DFT-PBEsol gives In$_2$Al$_3$P$_3$As$_2$ in R3m ((0001) plane strained biaxially by +0.8%) a volume of 23.6 Å³/atom.